With DFT-r2SCAN, we obtain for WSi4C5 [P3m1, trigonal] a formation energy per atom of -0.10 eV atom⁻¹.
With MACE-MPA-0 (machine-learned potential), we obtain for RuNi2Si4 [R-3m, rhombohedral] a formation energy per atom of -0.37 eV atom⁻¹.
With DFT-r2SCAN, we obtain for CdGeCl6 [R-3, rhombohedral] a bulk modulus B_0 of 32 GPa.
With DFT-r2SCAN, we obtain for Y3Zn2Ga [P-3m1, trigonal] (biaxially strained by +1.6% in the (0001) plane) a calculated bandgap of 0.00 eV.
Calculations on C28H14O6 [P2_1/c, monoclinic] with MVS yield a hole conductivity effective mass (directional harmonic mean) of 2.974 m_e.
Calculations on IrCu3Al4 [P4/mmm, tetragonal] with rMS-RPBEl yield an electronic density of states near the Fermi level (within about 0.2 eV) of 0.323 states/eV per atom.
Calculations on Mo2V2STe7 [P3m1, trigonal] (ε_[0001] = -0.5%, uniaxial) with rev-vdW-DF2 yield a calculated bandgap of 0.00 eV.
With MACE-MPA-0 (machine-learned potential), we obtain for MoAu5 [P-62m] (+1% biaxial strain in the (0001) plane) a strain energy of 1.935 meV/atom and an avg. in-plane stress (+ = tension) of 1.706 GPa.
Calculations on WSBr4 [P-1, triclinic] (under 1 GPa) with rev-vdW-DF2 yield a m_e* of 2.22 m_e.
Calculations on V2SSe3 [Pmm2, orthorhombic] with r²SCAN+D3(BJ) yield a formation energy per atom of -0.90 eV atom⁻¹.
With HISS, we obtain for Be2Zn5S7 [R3m] a calculated bandgap of 4.35 eV.
Calculations on CS2 [Pbcn, orthorhombic] (under 1.5 GPa) with HSE06+BSE yield a binding energy of the first direct exciton of 1.455 eV.
Calculations on Au2PdIn [I4/mmm, tetragonal] with MS1 yield a cell volume per atom of 17.1 Å^3/atom.
Calculations on Co5Al3 [Cmmm, orthorhombic] with SevenNet-l3i5 (machine-learned potential) (remark: without LO-TO splitting) yield a highest optical phonon frequency at Γ of 361 cm-1.
Calculations on VMoNi8 [P4/m, tetragonal] (ε_[100] = +1.6%, uniaxial) with PET-OMat-S (machine-learned potential) yield a cell volume per atom of 11.4 Å^3/atom.
Calculations on C6H18Cr2N12 [R-3, rhombohedral] (ε_[1-100] = +0.8%, uniaxial) with DFT-HSE06 yield a m_e* of 3.01 m_e.